DFT results

Task: estimate the HSEsol result for Ba$_2$LuO$_3$F (space group P4/nmm).
Answer: calculated minimum direct band gap 4.88 eV, density ρ 6.88 g/cm³ and formation energy ΔE$_{cp}$ relative to the most competing phases 28 meV per atom

Task: estimate the hybrid DFT (HSE06) result for Bi$_2$SeS$_2$ (space group Pnma).
Answer: calculated minimum direct band gap 1.90 eV